Calculated properties

cubic Laves phase GdRu2 / DFT-r2SCAN / interband ε2 (0.5 eV): 41 / interband ε2 (0.75 eV): 39 / interband ε2 (1 eV): 51 / interband ε2 (1.25 eV): 53 / interband ε2 (1.5 eV): 49 / interband ε2 (2 eV): 36
La4As3Se [Pmmm] / r²SCAN+rVV10 / interband ε2 (0.5 eV): 2.4 / interband ε2 (0.75 eV): 0.68 / interband ε2 (1 eV): 0.32 / interband ε2 (1.25 eV): 0.39 / interband ε2 (1.5 eV): 1.6 / interband ε2 (2 eV): 6.1